| Formula | Space group | Case | Method | Result |
|---|---|---|---|---|
| Hg5O4Cl2 | Ibam | N substituting for O, 1 in 16 | r²SCAN+D3(BJ)-ATM | total magnetic moment per cell 1 μ_B; maximum local spin moment 0.748 μ_B |
| CeCo2Ge2 | I4/mmm | (100) surface, 4.0 Å film | DFT (r2SCAN) | electron affinity 4.06 eV |
| AlV4MgC2 | No. 187 | germanium on the aluminum site (Ge_Al), 1 in 4 | hybrid DFT (HSE06) | energy of substitution 0.11 eV |
| ordered Ba0.5Sr1.5CuSi2O7 | No. 8 | - | DFT (r2SCAN) | atomic volume 14.2 A^3/atom |